DFT results

With PBEsol, harmonic, we obtain for TaNbSn (I4mm, #107) a mean force constant of Sn by PBEsol of 162 N/m.